First-principles data

NbSn3S8, neutral Sn vacancy (site 2 of 2) in a sheet, 36-atom cell by SOGGA → density of states N(E) averaged over approximately EF ± 0.4 eV 0.307 states/eV per atom